* trigonal CoFe5 (space group P-3m1, #164), Zn(Fe) center (site 2 of 5), 10% Zn-doped: WC spin polarisation near the Fermi level -31.81 %, net spin moment of the cell 25.01 μB, largest spin moment on one atom 2.478 μB
* CrAl (space group P4/nmm), neutral Cr vacancy, 32-atom cell: v2-sregTM (remark: doubtful) spin polarisation near the Fermi level -0.92 %, net spin moment of the cell 1.733 μB, largest spin moment on one atom 1.629 μB
* rhombohedral Ga2Fe3(10-11) surface (space group R-3m, #166), 4.2 Å slab: DFT (PBEsol) (remark: doubtful) spin polarisation near the Fermi level -50.37 %
* hexagonal VTi3C2 (space group P63/mmc, #194), Mn(V) center, 1 out of 8: DFT (PBEsol) spin polarisation near the Fermi level -1.95 %, net spin moment of the cell 2.614 μB, largest spin moment on one atom 3.061 μB
* Hf5Fe4Ga (space group P4/mmm): HSE06 hybrid DFT (remark: doubtful) spin polarisation near the Fermi level 37.20 %
* rhombohedral VMoTa3Se10 (space group R3m, #160), neutral Mo(Se) center (site 9 of 10), calculated in a cell of 45 atoms: r²SCAN+rVV10 (remark: doubtful) spin polarisation near the Fermi level -3.72 %, net spin moment of the cell 7.772 μB
* tetragonal Ni4Ir(100) surface (space group I4/m, #87), 8.4 Å slab: DFT-LDA (remark: doubtful: the smearing may have much effect on the result) spin polarisation near the Fermi level -12.29 %, largest spin moment on one atom 0.562 μB
* cubic AgPd6Pt (space group Fm-3m, #225), Fe(Pd) center, 1 out of 24: HSE06 hybrid DFT spin polarisation near the Fermi level -61.00 %, largest spin moment on one atom 3.861 μB
* tetragonal Al2CoRh2CrTi2 (space group P-4m2, #115), Pt(Rh) center (site 1 of 2), 1 out of 8: r2SCAN meta-GGA (remark: doubtful: the average over energy may be far from the value at the Fermi level itself, and can even change the other way) spin polarisation near the Fermi level -25.00 %
* L21 Co2MnSi: r2SCAN meta-GGA (remark: doubtful: the average over energy may be far from the value at the Fermi level itself, and can even change the other way) spin polarisation near the Fermi level 84.89 %
* monoclinic Cr5MgTe3Se5 (space group Cm, #8): TPSS spin polarisation near the Fermi level 94.68 %, largest spin moment on one atom 3.481 μB
* orthorhombic Ni4CoFe(110) surface (space group Pmm2, #25), 4.0 Å slab: r²SCAN+rVV10 (remark: doubtful) spin polarisation near the Fermi level -71.82 %